Computed values

A neutral O interstitial in Ga5AlAs5Sb [Pm, monoclinic] (24-atom supercell, referenced to the pure elements) was studied in HSE (remark: doubtful: it includes the strain energy of another functional's geometry), where its formation energy equals -1.5 eV.
Within DFT-LDA, a (11-20)-oriented surface of Hg2Zn3Se2Te3 [R3m, rhombohedral] (6.5 Å slab) (remark: doubtful: it includes the strain energy of another functional's geometry) is found to have a surface energy of 0.4 J/m2.
Within HSE, substitutional Pt on the Pd site in Y3Pd2Sn3 [P31m, trigonal] (1-in-6 replacement) is found to have a density of states within about 0.4 eV of the Fermi level of 0.394 states/eV per atom.
A (10-10)-oriented surface of Mg3Ir2PtIn3 [P-62m, hexagonal] (6.6 Å slab) was studied in r²SCAN (remark: doubtful), where its density of states within about 0.2 eV of the Fermi level equals 0.505 states/eV per atom.
Substitutional Bi on the Pu site in Rb2PuCl6 [P-3m1, trigonal] (dopant: Bi, 25%) was studied in PBEsol+SOC (remark: doubtful: the moment doesn't fit the electron count, so bands are partly filled on this k-mesh), where its theoretical widest gap near the Fermi level equals 0.244 eV and its theoretical gap between filled and empty levels equals 0.000 eV.
A (001)-oriented surface of CuTeSe [P2_13, cubic] (9.4 Å slab) was studied in GGA-PBEsol, where its surface energy equals 0.3 J/m2.
Rb3KCl8 [P1] was studied in HSEsol (remark: doubtful: it includes the strain energy of another functional's geometry), where its energy of mixing from KCl2 and RbCl2 in the C2/m structure equals 2.699 meV/atom.
Within DFT-LDA, a neutral vacant Y site (site 3 of 3) in Y2Se3 [C2/m, monoclinic] (in the yttrium-rich limit, using a cell of 30 atoms) (remark: doubtful: it includes the strain energy of another functional's geometry) is found to have a formation energy of 7.7 eV.